Calculated properties

Within RPBE//rev-vdW-DF2, the reaction Mo((CH3)3CN)2(N(CH3)2)2* → Mo((CH3)3CN)(N(CH3)2)2* + (CH3)3CN* on Si-terminated tetragonal MoSi2(112) precovered with 3.6 I per nm² (1.65 nm² cell) (remark: the surface itself rearranges) is found to have an energy of the transition state relative to the gas-phase reactant of 4.24 eV.
the breaking of the In-N bond in a cluster model of InN, In(NH2)2(NH3)-NHIn(NH2)2(NH3), on reaction with HF in the aqueous phase (3 further explicit waters, etchant at 1 mol/L, a path on which the metal first binds the new group) was studied in ωB97M-V/SMD//B3LYP-D4 (remark: this method missed its lab check; the metal has fewer neighbors than in many solids, so may react far more easily than its film; the metal may hold too few waters; ωB97M-V's barriers on metals are below measured ones; forms with a further bridge, which can be much lower, were left out), where its gas-phase electronic part of the Gibbs energy barrier at 25 °C equals 28.1 kJ/mol, its continuum solvation part of the Gibbs energy barrier at 25 °C equals 23.5 kJ/mol, its zero-point part of the Gibbs energy barrier at 25 °C equals -1.4 kJ/mol, its thermal enthalpy part of the Gibbs energy barrier at 25 °C equals -2.8 kJ/mol and its entropic (-TΔS) part of the Gibbs energy barrier at 25 °C equals 5.6 kJ/mol.
a single Si vacancy in the near-interface region of Si3N4 on (001)-oriented Si (3.8 Å into the Si from interface 1, at a site bonded to 4 Si, Fermi level at the VBM of Si, against Si) was studied in r²SCAN (remark: one site in one model; not checked against measurements), where its formation energy (charge +1) equals 3.08 eV.
Within harmonic transition-state theory on RPBE//rev-vdW-DF2, SiH3Cl* dissociation to SiH3* + Cl* on the (10-12) face of Si-terminated NbSi2 carrying 7.8 CH3 per nm² (1.53 nm² cell) (remark: the surface itself rearranges; the layer rearranges into a higher form than its reference, and a lower one may exist; the barrier may be too high, as the path starts above the reactants' lowest state; may include a further rebuilding of the surface; the barrier may be too low, as DFT didn't follow the whole path) is found to have a log10 of the backward rate constant in s⁻¹ (300 °C, per site at unit coverages) of 2.2.
Within r2SCAN molecular dynamics, the recoil ejection of AlF from the surface of rearranged form of amorphous Al2O3 with F, then modified (O replaced by 2 F: 5.4 per nm²) (kick along the outward normal to the group AlF as a whole with ligands that it shared with its neighbours, which has 1 Al-O, 3 Al-F and 1 F-Al bonds to the surface and whose Al lies 2.14 Å below the highest atom, 1.11 nm² cell at 0 K, one trajectory after a recoil of 13.33 eV, the departing fragment being the kicked atoms with any ligands that hung on them, less any that have broken away) (remark: a learned potential made the glass) is found to have a kinetic energy of the departing fragment along the normal (at 7.3 fs) of 11.27 eV, a kinetic energy of the departing fragment along the normal (at 14.97 fs) of 8.61 eV, a kinetic energy of the departing fragment along the normal (at 24.33 fs) of 6.07 eV, a kinetic energy of the departing fragment along the normal (at 35.51 fs) of 3.58 eV, a kinetic energy of the departing fragment along the normal (at 50.03 fs) of 1.83 eV and a kinetic energy of the departing fragment along the normal (at 70.38 fs) of 1.28 eV.
Intact adsorbed HfCp(NMe2)3 on 1 ML H(fcc)/Ru(0001) (coverage 0.99 per nm²) was studied in r2SCAN on r2SCAN+rVV10 geometries (remark: at best metastable, as a reacted form is lower), where its work function with the adsorbate equals 4.33 eV.
A Zn atom (bonded to 4 O; 2.81 Å from the defect) at an O vacancy holding one H (charge +1; as H on metal; the missing O was bonded to 1 Ga and 2 Zn; nearest metals Ga at 1.8 Å, Zn at 2.1 Å, Zn at 2.8 Å, Zn at 3.2 Å and Zn at 3.3 Å) in amorphous In-Ga-Zn-O (In:Ga:Zn = 1:1:4) was studied in r²SCAN (remark: not checked against measurements; a learned potential made the glass; without the cell's charged background, about 0.2 eV higher per unit of positive charge; with the core hole its sign may differ), where its initial-state Zn 1s binding-energy shift (relative to its element's mean in the defect-free film) equals 0.61 eV and its initial-state Zn 1s binding-energy shift (relative to the same atom without the defect) equals 0.49 eV.
Within GGA-PBEsol, wurtzite AlN alloyed with Zn and Si at 16.7% and 16.7% of the cation sites, respectively ((0001) film at +2% biaxial strain, one quasi-random Al32Zn8Si8N48 cell, uniform polarization reversal through the layered hexagonal structure) (remark: not checked against measurements) is found to have a switching barrier of 343.2 meV per formula unit, an energy of the reversed state relative to the start, with the dopants left in place of -0.1 meV per formula unit and a spontaneous polarization (half the charge switched along c) of 128.4 μC/cm².
Within GGA-PBEsol, an ordered alloy with aluminum at a site fraction x = 1/8 on the indium sublattice of InP (F-43m) (neutral In7AlP8 cell of symmetry F-43m) is found to have a mean lattice constant a (of the host's cell) of 5.826 Å.
Within HSE, N at the O position complexed with La at the Zr position (N_O–La_Zr) in baddeleyite (ZrO2) (charge -1, spin 1/2, on the O site with 4 Zr at a mean 2.21 Å, about C1 symmetry, nucleus: O with 2 Zr at 1.98 to 2.07 Å and 1 La at 2.24 Å, 4.49 Å from the atom with the most spin) (remark: this charge is never the stable one) is found to have an isotropic ¹⁷O hyperfine coupling a of -8.20 MHz, an axial ¹⁷O hyperfine coupling b (A∥ = a + 2b) of -2.77 MHz, a quadrupole coupling eQVzz/h of ¹⁷O of 1.37 MHz, a field-gradient asymmetry η of 0.29, a net spin on the atom (in its Voronoi cell) of 0.016 electrons and a net s spin on the atom (in its PAW sphere) of 0.001 electrons.
Within r2SCAN+rVV10, the reaction Na-O + HF → Na-F + H-O of one molecule with one Na-O bond in vitreous Na2Si2O5 (at one 2.24 Å bond picked as typical, with the attacked Na bonded to 5 O, and the leaving O to 1 Si and 4 Na at angles of 96°, 99°, 101° and 170° to the bond) (remark: a learned potential made the glass; other bonds change too; the molecule falls apart with no barrier; the attacked bond doesn't fully break) is found to have a zero-point correction to the reaction energy (from the free gas and the empty glass) of 0.09 eV.
Ba on Al's site in MgAl2O4 spinel (Fd-3m) was studied in HSE (remark: a lower state may be missing; not checked against measurements), where its emission width at 300 K (electron capture at charge 0) equals 0.72 eV.
one additional F atom incorporated in an amorphous W36Si14N50 matrix (in one cell, at the highest saddle of the easiest endless path, with nearby atoms W 2.11, N 2.20, N 2.25, W 2.29, N 2.30, W 2.48 Å away, without zero-point energy) was studied in RPBE on rescaled r2SCAN geometries (remark: not checked against measurements; an unconverged hop may be higher; for H in metallic glasses such barriers are mostly above the measured ones; a learned potential made the glass), where its activation energy of permeation (per atom, from F2 gas) equals 0.00 eV.
the sublimation 1/2 V2(OiPr)8(s) → VC12H28O4(g) (molecular crystal, space group P-1, 1 formula unit per primitive cell) was studied in r2SCAN+rVV10//rev-vdW-DF2 (remark: the same calculation in rev-vdW-DF2 missed its lab check on differences between like compounds), where its static sublimation energy (no vibrations) equals 133.6 kJ/mol and its sublimation enthalpy at 298 K equals 129.2 kJ/mol.
the (111) surface of CoSi2, terminated by a Si-Co-Si trilayer and initially bare, after adsorbing 12.8 Br per square nanometre (1.10 nm² cell) was studied in r2SCAN+rVV10 (remark: a rebuilt layer, which a real surface needn't reach; from a provisional projection), where its mean Br-Si ICOHP (added Br bonded to 1 Si) equals -6.27 eV and its mean Br-Si bond order ICOBI (added Br bonded to 1 Si) equals 0.89.
Within harmonic transition-state theory on RPBE//rev-vdW-DF2, the reaction ZnI* + H* → Zn* + HI* on Cu(111) (remark: an adsorbate has partly split; only an estimate, as no saddle converged) is found to have a log10 of the forward rate constant in s⁻¹ (200 °C, per site at unit coverages) of -1.0, a log10 of the forward rate constant in s⁻¹ (300 °C, per site at unit coverages) of 1.7 and a log10 of the forward rate constant in s⁻¹ (400 °C, per site at unit coverages) of 3.6.
Within r2SCAN on r2SCAN+rVV10 geometries, an O atom (in O2Ru; bonded to Ru, and to Si of the surface) of reacted RuO4 (split into ClO2Ru (with Cl from the slab, on Si) and 2 × O (on Si)) on Cl/Si(111) (1 ML, one Cl on each top Si) (coverage 0.87 per nm²) (remark: other products may be lower; less sure, as electrons probably drifted into a level that the hole pulls down) is found to have a Bader charge of O (with the core hole, counting its charge) of -0.82 e and an adsorbate's gain of Bader electrons with the core hole (which overstates the charge transfer) of 0.38.
Within r2SCAN with a full core hole, an O atom (neighbours Ga at 1.83 Å (which has 4 O), Zn at 1.89 Å (4 O), Ga at 1.90 Å (5 O)) in Ga-Zn-O in the amorphous phase (Ga:Zn at. ratio 1:1) (defect-free, quenched sample 4, 1 eV broadening, energy scale calibrated to ZnO's measured peak) (remark: not checked against measurements; a learned potential made the glass) is found to have a peak cross-section of the O K-edge absorption (1st of 5 peaks) of 0.92 Mb, a peak cross-section of the O K-edge absorption (2nd of 5 peaks) of 0.85 Mb, a peak cross-section of the O K-edge absorption (3rd of 5 peaks) of 1.02 Mb, a peak cross-section of the O K-edge absorption (4th of 5 peaks) of 0.68 Mb and a peak cross-section of the O K-edge absorption (5th of 5 peaks) of 0.45 Mb.
Within transition-state theory on RPBE with r2SCAN+rVV10's prefactor, a lone Sb adatom at a step of Au(100) whose edge runs along a close-packed row (remark: the same calculation in r2SCAN+rVV10 missed its lab check on barriers) is found to have a rate per path of hopping along the step's foot (25 °C) of 630000 s⁻¹, a rate per path of hopping along the step's foot (100 °C) of 1.3e+07 s⁻¹, a rate per path of hopping along the step's foot (250 °C) of 4.4e+08 s⁻¹ and a rate per path of hopping along the step's foot (400 °C) of 3.1e+09 s⁻¹.
an B atom dissolved interstitially in amorphous Ta36Si14N50 (relaxed from the largest voids, mean over sites) was studied in RPBE on r2SCAN geometries (remark: not checked against measurements; a learned potential made the glass; the glass settled further at some sites; an estimate, as the glass settled further at some sites), where its solution energy (against bulk B) equals 0.10 eV.
cleavage of the Si–As bond between SiF3 and AsH2 by HF2⁻ (aq), cluster model of arsenic-doped Si (3 further explicit waters, etchant at 1 mol/L, associative path) was studied in ωB97M-V/SMD//B3LYP-D4 (remark: this method missed its lab check; the change with temperature is unreliable; rough, as its top isn't a saddle), where its Gibbs energy barrier at 80 °C (largest rise from the reactants or any minimum reached first) equals 41.4 kJ/mol and its log10 of the Eyring rate per bond in s⁻¹ (80 °C, 1 mol/L of etchant) equals 6.7.
Within r2SCAN+rVV10, the etch step (*N)2(*NH)SiF + CF4(g) → (*N)2SiF2 + *NH(CF3) (CF4 breaking the Si-N back bond (to *NH)) on (0001) surface of β-Si3N4 terminated by F (6.0 nm⁻²) and NH (6.0 nm⁻²) (1.50 nm² cell) (remark: not checked against measurements) is found to have an adsorption energy before reaction (negative if bound) of -0.28 eV, a reaction energy (from the separated reactants to the product) of 2.65 eV and a reaction energy (from the separated reactants to the product, at the best site found) of 2.31 eV.
Within RPBE//r2SCAN+rVV10, the reaction Co(CH3CN)* + 2 Cl* → CoCl2(CH3CN)(g) at the added Co atom (originally bonded to 4 Cl) on CoCl2(10-14) + 1 CoCl2 unit (1.49 nm² cell) (remark: not checked against measurements; its electronic state is in doubt) is found to have a desorption energy of the etch product of 0.49 eV.
Within a collision-limit estimate on r2SCAN-D4//PBE0-D3(BJ), the gas-phase reaction NbF5(NCMe) → NbF5 + MeCN (NCMe: acetonitrile) (remark: not checked against measurements) is found to have a log10 of an upper bound on the high-pressure rate constant in s⁻¹ (200 °C) of 8.4, a log10 of an upper bound on the high-pressure rate constant in s⁻¹ (300 °C) of 9.9 and a log10 of an upper bound on the high-pressure rate constant in s⁻¹ (400 °C) of 11.0.
SiCH3 adsorbed on Si/Ti-terminated C54-TiSi2(131) (axes a < b < c) was studied in rev-vdW-DF2, where its shortest bond from adsorbate Si to surface Si equals 2.36 Å, its shortest bond from adsorbate Si to surface Ti equals 2.83 Å, its C-H bond length within the adsorbate equals 1.10 Å and its C-Si bond length within the adsorbate equals 1.90 Å.
gaseous GeMe3(OH) (name: hydroxytrimethylgermane) was studied in G0W0@ωB97X-D3(BJ)//ωB97X-D3(BJ), where its binding energy of occupied level 7 (counted from the highest, with levels of like energy grouped) equals 14.5 eV, its binding energy of occupied level 8 (counted from the highest, with levels of like energy grouped) equals 15.2 eV and its binding energy of occupied level 9 (counted from the highest, with levels of like energy grouped) equals 17.4 eV.
diffusion of the pair of substitutional Mg and a vacancy on Al sites along the Σ5 (310)[001] symmetric tilt grain boundary in θ-CuAl2 was studied in r²SCAN (remark: not checked against measurements), where its segregation energy from the same defect in bulk CuAl2 (negative if bound) equals -0.71 eV.
Within DD-PBE0 on HSE06 geometries, N on O's site next to a vacancy of La in hexagonal La2O3 (P-3m1) (charge -3, spin 1/2, on the O site with 6 La at a mean 2.73 Å, about C1 symmetry, nucleus: O with 3 La at 2.28 to 2.31 Å, 3.44 Å from the atom with the most spin, mean of 2 alike) is found to have an isotropic ¹⁷O hyperfine coupling a of -1.96 MHz, an axial ¹⁷O hyperfine coupling b (A∥ = a + 2b) of -1.51 MHz and a net spin on the atom (in its Voronoi cell) of 0.010 electrons.
a gallium dangling bond back-bonded to three nitrogen atoms near the interface of SiO2 on polar GaN faces (0.7 Å into the GaN from interface 1, the Ga face, (0001), of GaN against SiO2, total charge 0, reaction: Ga• + HCl → Ga-Cl + H) was studied in HISS (remark: one path at one site in one model; the released atom ends up bonded, not free; an end point may not be fully relaxed; the path dips below its start; not checked against measurements), where its energy of the initial state relative to the neutral dangling bond alone and HCl in the gas equals 0.70 eV.
a 3-atom Nb cluster on bare RuAl(110) (lowest form found, unreacted with the surface) was studied in RPBE (remark: the same calculation in r2SCAN+rVV10 missed its lab check), where its binding energy per atom against isolated adatoms (positive if bound) equals -0.05 eV, its energy to detach one atom as an isolated adatom equals 0.35 eV, its energy per atom relative to the bulk metal equals 0.56 eV and its binding energy per atom against free atoms (positive if bound) equals 5.83 eV.
Within LC-ωPBE-D3(BJ)/SMD//B3LYP-D4, HF-induced splitting of Ge(OGeH3)(OH)2-OGeH3 (GeO2 model cluster) at its Ge–O bond with H3O⁺ as co-reactant under aqueous conditions (3 further explicit waters, etchant at 1 mol/L, its parts already together, associative path) (remark: this method missed its lab check) is found to have a Gibbs energy barrier at 25 °C (largest rise from the reactants or any minimum reached first) of 35.8 kJ/mol and a log10 of the Eyring rate per bond in s⁻¹ (25 °C, 1 mol/L of preassociated etchant) of 6.5.
Within r2SCAN+rVV10, the band of the free O-H stretch of hydrogen-bonded OH2 bonded to Y (one mode per cell) at the reacting site before the step Y-O-H* + HfCl4 → Y-O-HfCl3* + HCl (earlier: YCp3 binds at O-H and loses Cp as CpH, then H2O replaces the grafted group's Cp with OH, releasing CpH (twice)) on alpha-cristobalite SiO2 (101) surface carrying 4.9 × 10¹⁴ single silanols/cm² (1.6 nm² cell) (remark: one OH had gained or lost an atom beforehand, which the equation doesn't show; noisy force constants) is found to have a Cartesian force constant between the bond's two atoms (along the bond) of 49.1 eV/Å².